Calculations on an In atom (neighbours O at 2.07, 2.10, 2.13, 2.21 and 2.23 Å; nearest metal Ga at 3.09 Å) in low-density non-crystalline InGaZnO4 (mass density 5.53 g/cm³) (defect-free, melt-quenched sample 4) with r2SCAN ΔSCF (remark: not checked against measurements; a learned potential made the glass) yield an In 3d BE shift vs. mean In BE of the defect-free film of -0.06 eV.